Computed values

optB88-vdW//rev-vdW-DF2 gives *Ir(CH2CHCH) → *Ir + *CH2CHCH on Ir(111) (remark: the same calculation in rev-vdW-DF2 missed its lab check; the saddle has no imaginary mode on a rigid slab) a barrier height from the adsorbed reactant to the transition state of 0.88 eV.
rev-vdW-DF2 predicts that the detachment of one carbon atom from a C4* star to form CCC* and C* on NbSi2(10-12) with Si termination (star-C4: three bare carbon atoms around a fourth) (remark: this method missed its lab check; the surface itself rearranges) has a barrier height from the adsorbed reactant to the transition state of 0.91 eV.
RPBE//rev-vdW-DF2 gives Al–Br bond cleavage (Al(N(CH3)2)2Br* → Al(N(CH3)2)2* + Br*) on the Al termination of γ-TiAl(110) a barrier height from the adsorbed reactant to the transition state of 0.29 eV and an apparent activation barrier, referenced to the gas-phase reactant of -1.11 eV.
optB88-vdW//rev-vdW-DF2 predicts that the reaction Ni(CH3N(CH2)CH2CH2N(CH3)CH3)* → Ni* + CH3N(CH2)CH2CH2N(CH3)CH3* on Al/Ni-terminated NiAl(110) (remark: the same calculation in rev-vdW-DF2 missed its lab check; the saddle has no imaginary mode on a rigid slab; DFT didn't follow the whole path) has a barrier height from the adsorbed reactant to the transition state of 0.89 eV.
r2SCAN+rVV10//rev-vdW-DF2 predicts that the fragmentation of adsorbed SiBr2N(CH3)2 into N(CH3)2 and SiBr2 adspecies on Si-terminated t-WSi2(112) (remark: the same calculation in rev-vdW-DF2 missed its lab check) has a barrier height from the adsorbed reactant to the transition state of 0.30 eV.
r2SCAN+rVV10//rev-vdW-DF2 predicts that the reaction Mo((CH3)3CN)2(N(CH3)2)2(NH)* → Mo((CH3)3CN)2(HN(CH3)2)(N(CH3)2)N* on Mo/N-terminated β-Mo2N(001) (remark: the same calculation in rev-vdW-DF2 missed its lab check; further bonds break past the saddle) has a barrier height from the adsorbed reactant to the transition state of 0.88 eV.
RPBE//rev-vdW-DF2 predicts that dissociation of adsorbed TiCl2 into TiCl* and Cl* on Si-terminated C54 TiSi2(111) has a barrier height from the adsorbed reactant to the transition state of 0.38 eV.
rev-vdW-DF2 predicts that the reaction Cu(dmap)* → Cu* + dmap* on Al-terminated θ-CuAl2(001) (dmap: 1-dimethylamino-2-propoxide) (remark: this method missed its lab check; the saddle has no imaginary mode on a rigid slab; the surface itself rearranges) has a barrier height from the adsorbed reactant to the transition state of 0.44 eV.
rev-vdW-DF2 gives *BHF → *BH + *F over W(110) (remark: this method missed its lab check) a barrier height from the adsorbed reactant to the transition state of 1.07 eV.
optB88-vdW//rev-vdW-DF2 gives *CH3NC → *CH2NC + *H over Rh(111) (remark: the same calculation in rev-vdW-DF2 missed its lab check) a barrier height from the adsorbed reactant to the transition state of 1.01 eV.
optB88-vdW//rev-vdW-DF2 predicts that splitting of Al(CH3)2Br* into co-products Al(CH3)Br* and CH3* on the (321) face of molybdenum (remark: the same calculation in rev-vdW-DF2 missed its lab check; the saddle is mainly another motion than the bond's breaking; further bonds break past the saddle) has a barrier height from the adsorbed reactant to the transition state of 0.02 eV and an apparent activation barrier, referenced to the gas-phase reactant of -2.78 eV.
r2SCAN+rVV10//rev-vdW-DF2 gives *CH3CH2I → *CH2CH2I + *H over Cu(111) (remark: the same calculation in rev-vdW-DF2 missed its lab check; a reactant or product has no intact minimum) a barrier height from the adsorbed reactant to the transition state of 1.81 eV and an apparent activation barrier, referenced to the gas-phase reactant of 0.93 eV.
rev-vdW-DF2 gives the reaction Ru(cymene)(chd)* → Ru(cyclo[CH2CHCHCHCHCH])(cymene)* + H* on Ru(10-11) (chd: 1,3-cyclohexadiene, cymene: p-cymene) (remark: this method missed its lab check; a lower path, on which other bonds change too, may exist) a barrier height from the adsorbed reactant to the transition state of 0.72 eV and an apparent activation barrier, referenced to the gas-phase reactant of -1.27 eV.
rev-vdW-DF2 gives the reaction Al(N(CH3)2)(Me-amd)* → Al(N(CH3)2)* + Me-amd* on Al-terminated RuAl(100) (Me-amd: N,N'-dimethylacetamidinate) (remark: this method missed its lab check) a barrier height from the adsorbed reactant to the transition state of 0.36 eV.
RPBE//rev-vdW-DF2 gives the reaction Ni(iPr-dad)2* → Ni(CH3CH(CH3)NCHCHNC(CH3)CH3)(iPr-dad)* + H* on Ni/Si-terminated NiSi(111) (iPr-dad: 1,4-diisopropyl-1,4-diazabutadiene) (remark: the reactant is unbound in this method, so this means little; the top lies below the separated reactants or products) a barrier height from the adsorbed reactant to the transition state of -0.14 eV.
optB88-vdW//rev-vdW-DF2 predicts that the reaction SiCl2* → SiCl* + Cl* on Si-terminated NiSi2(111) (remark: the same calculation in rev-vdW-DF2 missed its lab check) has a barrier height from the adsorbed reactant to the transition state of 0.22 eV and an apparent activation barrier, referenced to the gas-phase reactant of -1.56 eV.
rev-vdW-DF2 predicts that the reaction SiH2Br2* → SiHBr2* + H* on Si-terminated Mo3Si(110) (remark: this method missed its lab check; it probably has a faster way to split) has a barrier height from the adsorbed reactant to the transition state of 0.13 eV and an apparent activation barrier, referenced to the gas-phase reactant of -1.56 eV.
RPBE//rev-vdW-DF2 predicts that AlH(N(CH3)2)* → Al(N(CH3)2)* + H* on the Al/Co-terminated CoAl(110) surface has a barrier height from the adsorbed reactant to the transition state of 0.03 eV.
optB88-vdW//rev-vdW-DF2 predicts that the HCl(a) → Cl(a) + H(a) dissociation step on the Co/Si-terminated CoSi(100) facet (remark: the same calculation in rev-vdW-DF2 missed its lab check) has a barrier height from the adsorbed reactant to the transition state of 0.13 eV and an apparent activation barrier, referenced to the gas-phase reactant of -0.34 eV.
optB88-vdW//rev-vdW-DF2 predicts that CH3NH2* -> CH3NH* + H* on RhSi(011) with the MnP structure, Si-terminated, in the b < a < c setting (remark: the same calculation in rev-vdW-DF2 missed its lab check) has a barrier height from the adsorbed reactant to the transition state of 0.85 eV and an apparent activation barrier, referenced to the gas-phase reactant of -0.59 eV.
RPBE//rev-vdW-DF2 predicts that AlH(CH3)F(ads) → AlH(CH3)(ads) + F(ads) on RhAl(110) with mixed Al/Rh termination (remark: the saddle has no imaginary mode on a rigid slab) has a barrier height from the adsorbed reactant to the transition state of 1.03 eV and an apparent activation barrier, referenced to the gas-phase reactant of -1.01 eV.
rev-vdW-DF2 predicts that *CH2CHCH2O → *CH2CHCH2 + *O over Co(0001) (remark: this method missed its lab check) has a barrier height from the adsorbed reactant to the transition state of 0.47 eV.
optB88-vdW//rev-vdW-DF2 gives the reaction AlI* → Al* + I* on Al/Ir-terminated IrAl(110) (remark: the same calculation in rev-vdW-DF2 missed its lab check) a barrier height from the adsorbed reactant to the transition state of 0.61 eV and an apparent activation barrier, referenced to the gas-phase reactant of -2.72 eV.
r2SCAN+rVV10//rev-vdW-DF2 gives the reaction SiH2CH3* → CH3* + SiH2* on Si-terminated hexagonal MoSi2(10-11) (remark: the same calculation in rev-vdW-DF2 missed its lab check; the barrier may be far too high, as the path may not begin at the reactant's lowest pose) a barrier height from the adsorbed reactant to the transition state of 0.89 eV.